HSE06-D3//r²SCAN+rVV10 run on H2S adsorbed on amorphous Si3N4 with 4.3 F and 4.3 NH per nm², not dissociated, surface concentration 0.86E14 cm-2 (remark: not checked against measurements; one small patch, and a learned potential made the glass; the surface is metastable, as it has a lower form) finished: adsorption energy (negative if bound) = -0.49 eV
r²SCAN+rVV10//rev-vdW-DF2 run on RhCl(PF3)2* on Rh(211) (remark: the same calculation in rev-vdW-DF2 missed its lab check; a bond is so stretched that an adsorbate may be little more than its pieces; some starts fell apart, so it may be short-lived; the slab's lower magnetic state isn't used) finished: adsorption energy E_ads (negative = bound) = -4.80 eV, formation energy referenced to solid Rh and gas-phase HCl, HF, PH3 and H2 = -7.95 eV
r²SCAN+rVV10 run on hexafluorobutadiene adsorbed on Si(111), with one H on each top Si atom, coverage 0.87 per nm², intact (remark: not checked against measurements) finished: adsorption energy (negative if bound) = -0.30 eV
r²SCAN+rVV10 run on 1-dimethylamino-2-methyl-2-propanol adsorbed on bare Cu(111), not dissociated, surface concentration 1.14E14 cm-2 (remark: this method missed its lab check) finished: adsorption energy (negative if bound) = -1.06 eV